{"formula": "amorphous InGaZnO4 of low density (5.24 g/cm³)", "case": "Zn atom (bonded to 4 O; 2.86 Å from the defect) at an O vacancy (charge 0; the missing O was bonded to 2 Ga and 1 Zn; nearest metals Ga at 1.7 Å, Ga at 1.8 Å, Zn at 1.9 Å, Zn at 2.9 Å and Zn at 3.6 Å)", "xc": "DFT (r2SCAN)", "remark": "such values missed their lab check; a learned potential made the glass", "⁶⁷Zn quadrupolar coupling constant C_Q [MHz]": 35.5, "quadrupolar asymmetry": 0.54}
{"formula": "H2 on p(2×2)-O/Ru(0001), 0.25 ML O in hcp hollows", "case": "coverage 0.99 per nm², intact", "xc": "rev-vdW-DF2", "remark": "not checked against measurements; partly dissociated, with a bond stretched by over 18%", "binding energy to the surface (negative if bound) [eV]": -0.55}
{"formula": "the gas-phase reaction Te(SiMe3)2 + H2O → Te(SiMe3)(OH) + SiHMe3", "xc": "ωB97M(2)//PBE0-D3(BJ)", "remark": "not checked against measurements", "reaction enthalpy ΔH_r at T = 298 K [kJ mol⁻¹]": 140.8}
{"formula": "Pt(111) with 3.7 Cl per nm² on its terrace", "case": "etch step *PtCl3 + *Cl → PtCl4(g) (the Pt is an adatom, and takes Cl from the terrace), 1.07 nm² cell", "xc": "r2SCAN+rVV10", "remark": "not checked against measurements; a higher saddle may lie on the way; its electronic state is in doubt; the open-shell product is less sure", "effective barrier including desorption, defined as the largest rise from any state to a later state [eV]": 4.69}
{"formula": "amorphous Ga-Zn oxide (Ga:Zn = 1:1)", "case": "O atom (bonded to 2 Ga and 1 Zn; 2.84 Å from the defect) at an O vacancy (charge 0; the missing O was bonded to 3 Ga; nearest metals Ga at 1.5 Å, Ga at 1.7 Å, Ga at 2.7 Å, Zn at 3.1 Å and Zn at 3.2 Å)", "xc": "LAK on r2SCAN geometries", "remark": "such values missed their lab check; a learned potential made the glass", "NQCC C_Q for ¹⁷O [MHz]": 5.47}
{"formula": "vitreous Ta3N5", "case": "reaction Ta-N + H2O → Ta-OH + H-N of one molecule with one Ta-N bond, lowest found in a search over such bonds", "xc": "r2SCAN on r2SCAN+rVV10 geometries", "remark": "the same calculation in r2SCAN+rVV10 missed its lab check on reaction energies; a learned potential made the glass; the search is unsure in glasses with a metal; the attacked bond doesn't fully break", "reaction energy relative to the gas-phase molecule and the pristine glass (negative = exothermic) [eV]": -1.29}
{"formula": "gas-phase reaction PCl5 → PCl4 + Cl", "xc": "PBE0-D3(BJ)", "d(P-Cl) to the leaving ligand in the reactant [Å]": 2.125, "overall Wiberg-Mayer bond order between the leaving ligand and the rest of the complex": 0.68, "reciprocal of the compliance constant of the bond that breaks [N/m]": 164, "total Bader charge of the departing ligand in the reactant complex [e]": -0.51, "electronic bond dissociation energy without fragment relaxation [kJ mol⁻¹]": 284}
{"formula": "m-O2Zr", "case": "substitutional Pt on the Zr site, in its lowest form at each charge", "xc": "DD-r2SCAN", "remark": "not checked against measurements", "relaxation volume in charge state 0 [Å^3]": -0.3, "rate of change of formation energy with (001) in-plane biaxial tensile strain at charge 0 [meV/%]": 101, "formation energy change per unit tensile strain under [100] uniaxial stress, defect charge 0 [meV/%]": -12}
{"formula": "gas-phase dissociative electron attachment e⁻ + Hdmap → (CH3)2NCH2CHCH3 + OH⁻", "case": "parent molecule: 1-dimethylamino-2-propanol", "xc": "CCSD(T)//ωB97X-D3(BJ)", "remark": "not checked against measurements", "thermochemical onset at 0 K [eV]": 2.36}
{"formula": "cyclo-C(CC)CCHCHCH_ads at the Al/Ir-terminated IrAl(110) surface", "xc": "rev-vdW-DF2", "smallest bond length between C of the adsorbate and Ir of the surface [Å]": 2.00, "smallest bond length between C of the adsorbate and Al of the surface [Å]": 2.15, "maximum C–C bond distance in the adsorbate [Å]": 1.49}
{"formula": "NbPV", "sg": "Pnma", "case": "r2SCAN structure, axes b < a < c", "xc": "r2SCAN + spin-orbit coupling", "ballistic conductance per unit area across the (111) plane [×10¹⁵ S/m²]": 0.629}
{"formula": "α-cristobalite SiO2(101) with 4.9 single silanols per nm²", "case": "Ga atom (bonded to 3 N, and to O of the surface) of intact adsorbed Ga(NMe2)3, coverage 0.61 per nm²", "xc": "r2SCAN ΔSCF on r2SCAN+rVV10 geometries", "remark": "its lab check passed, but had no case like this; its calibration, in a metal, may not carry over; at best metastable, as a reacted form is lower", "Ga 2p3/2 XPS binding energy referred to the vacuum level of the surface before adsorption and calibrated to a single measured peak [eV]": 1123.19}
{"formula": "zinc-blende GaSb", "sg": "F-43m", "case": "interstitial Ta", "xc": "r2SCAN+rVV10 with HSE06 band edges", "remark": "a lower state may be missing", "most positive stable charge [e]": 2, "lower limit of the stable charge states [e]": 0.00}
{"formula": "wurtzite GaN", "sg": "P63mc", "case": "substitutional Si on the Ga site, charge +1, no free-carrier scattering, 1e20 defects/cm³, averaged over directions", "xc": "PBEsol (partly with r2SCAN force constants) + T-matrix and Boltzmann transport", "remark": "the same calculation in r2SCAN missed its lab check on dopants that give free carriers; the defect's scattering is probably a little low", "reduction in lattice thermal conductivity at 300 K [%]": 31, "excess thermal resistivity at 300 K [m K/kW]": 2.0}
{"formula": "Σ17(334)[1-10] symmetric tilt grain boundary of fcc gold", "xc": "DFT (r2SCAN)", "remark": "not checked against measurements", "work of separation of the perfect crystal along the grain boundary planes [J/m²]": 1.83}
{"formula": "a free-standing (101) film of 6 cation layers cut from tetragonal (P42/nmc) ZrO2", "case": "indexed on a 3.6 × 3.6 × 5.2 Å cell, bare, doped with 1 La for Zr and 1 interstitial H per 45 Å² cell, dopants in the outermost cation layer", "xc": "r2SCAN on r2SCAN+rVV10 geometries", "remark": "not checked against measurements", "solution energy relative to hexagonal La2O3, H2O and monoclinic ZrO2 [eV per La]": -2.196, "E_vac offset change vs. undoped film (dopant-side face − far face) [eV]": -1.17}